Calculated properties

Nb5CoRu5Pt in Imm2 by DFT-PBEsol -> formation enthalpy -0.2 eV/atom
Zr2CoNi in P21/m, (010) surface, 8.0 Å film by SevenNet-0 (machine-learned potential) -> surface formation energy 1.7 J/m²
VHf2Se4S2 in C2/m by DFT-r2SCAN (remark: doubtful: it includes the strain energy of another functional's geometry) -> mixing enthalpy with respect to P-31m VHf2Se6 and P-31m VHf2S6 0.482 meV/atom
Y3NiSn5 in P31m, neutral Sn vacancy defect (10-fold site), supercell of 27 atoms by DFT-r2SCAN -> near-Fermi-level density of states (DOS, window half-width ≈ 0.4 eV) 0.550 states/eV per atom
Sc6SbS4 in P21/m, Pb substitutional on Sb, 1 in every 4 substituted by DFT-PBEsol -> substitution energy E_sub 1.0 eV
Ni3AuSn6 in R-3m, (11-20) facet, 6.4 Å thick film by DFT-HSE06 (remark: doubtful: it includes the strain energy of another functional's geometry) -> surface formation energy 0.9 J/m²
LiAlP2S6, two-dimensional crystal by DFT-HSE06 -> EA 3.2 eV
Mg4Au2Zn in R-3m, In substitutional on Zn, 1 in every 7 substituted by DFT (LDA) (remark: doubtful: it includes the strain energy of another functional's geometry) -> substitution energy E_sub 0.1 eV
CdZnS2 in Pmm2 by GLLB-SC -> calculated largest energy gap near the Fermi level 2.674 eV, calculated energy gap between occupied and unoccupied states 2.674 eV
WPtNi2 in I-4m2 by vdW-DF-C09 -> near-Fermi-level density of states (DOS, window half-width ≈ 0.2 eV) 0.668 states/eV per atom, mean Fermi speed 3.154 10⁵ m/s
LaNi4Ge2 in I4/mcm by optPBE-vdW -> near-Fermi-level density of states (DOS, window half-width ≈ 0.4 eV) 0.705 states/eV per atom
Ni2AgCuIn8 in P422, Au substituting for Ni (site 2 of 2), 1 in 4 by DFT-HSE06 -> near-Fermi-level density of states (DOS, window half-width ≈ 0.4 eV) 0.356 states/eV per atom